Calculated properties

La2CrN4 in Pnma was studied in r2SCAN meta-GGA, where its electron density-of-states effective mass equals 2.6 m_e, its N$_{C}$ (300 K) equals 1e+20 per cm³, its energy separation between the two lowest conduction bands equals 0.00 eV, its effective mass of a hole (m*$_{h}$) equals 1.5 m_e, its m*$_{DOS}$,h equals 2.5 m_e and its hole effective density of states (Nv) at 300 K equals 9.6e+19 per cm³. Within r2SCAN shifted to the HSE06 gap, Rb$_{3}$Li$_{2}$RhF$_{9}$ in P$\bar{3}$m1, trigonal is found to have a calculated energy difference ΔE (absorption onset minus band gap) of 0.09 eV, a direct absorption edge (α = 10 μm⁻¹) of 5.15 eV, an absorption coefficient at 589 nm from direct transitions of 0.00 per μm and a maximum theoretical PV efficiency for a 0.5-micrometer-thick absorber (direct absorption only) of 4.8 %. Within r2SCAN+rVV10 shifted to the HSE06 gap, PdRb₂I₃F in #38 is found to have a n(0) of 2.03, a high-frequency dielectric constant ε$_{∞}$ of 4.14, a real refractive index (589 nm) of 2.24, an optical anisotropy Δn in the long-wavelength limit of 0.492, a double refraction for 589 nm light of 0.806 and a direct absorption edge (α = 1 μm⁻¹) of 2.47 eV. Ca$_{2}$CuSn in P4/mmm, tetragonal was studied in r2SCAN meta-GGA, where its V$_{zz}$ at the Ca nucleus equals -0.85 ×10²¹ V/m², its EFG asymmetry parameter η at the Ca site equals 0.00, its magnitude of C$_{Q}$(Ca) equals 0.838 MHz, its highest Ca NQR frequency equals 0.180 MHz, its V$_{zz}$ at the Cu nucleus equals 1.65 ×10²¹ V/m² and its EFG asymmetry parameter η at the Cu site equals 0.00. Within r2SCAN+rVV10, ordered Sr$_{0.5}$Ca$_{1.5}$Pd in C2/m, monoclinic is found to have a modulus of rigidity (G) of 13.7 GPa, a Young's modulus of 35.3 GPa, a Poisson's ratio ν of 0.29, a crystal density of 3.68 g/cm³, a bulk modulus B of 27.4 GPa and a universal elastic anisotropy index of 0.60. Within r2SCAN meta-GGA, ZrPdPtZn in F$\bar{4}$3m, cubic is found to have an unscreened Drude plasma frequency ħω_p of 5.08 eV, a lowest plasmon energy ħω_pl of 13.10 eV, a −ε$_{1}$/ε$_{2}$ at 633 nm of 0.25, a solar-weighted absorptance of an optically thick sample of 39 %, a T$_{lum}$ (film thickness 10 nm) of 46 % and an avg. Im ε$_{inter}$ for λ from 800 to 2500 nm of 49. LaCoSiN in P4/nmm was studied in r2SCAN meta-GGA, where its ε$_{2}$^inter(0.5 eV) equals 7.3, its ε$_{2}$^inter(0.75 eV) equals 13, its ε$_{2}$^inter(1 eV) equals 9.5, its ε$_{2}$^inter(1.25 eV) equals 5.9, its ε$_{2}$^inter(1.5 eV) equals 8.0 and its ε$_{2}$^inter(2 eV) equals 8.5. Pt$_{8}$Ga$_{3}$Ge in Pm, monoclinic was studied in r2SCAN meta-GGA, where its Ge 4s orbital occupancy per atom equals 1.4, its germanium 4s band centre (filled states only, Fermi level at zero) equals -10.07 eV, its Ge 4p orbital occupancy per atom equals 2.7 and its germanium 4p band centre (filled states only, Fermi level at zero) equals -5.29 eV.